DFT results

With PBEsol, we obtain for Cu4Mg2TiSnS2Te6 (Cm) a mean electron mass of 0.22 m_e.

Calculations on SrBiBS4 (C2/m) with PBEsol+D3(BJ) (remark: doubtful) yield a mean electron mass of 0.45 m_e.